Computed values

Formula & Space group & Theory & Atomic volume [Å³ per atom] \\
\hline
Ir$_{6}$Fe$_{17}$Zr$_{6}$ & Fm$\bar{3}$m & r2SCAN & 15 \\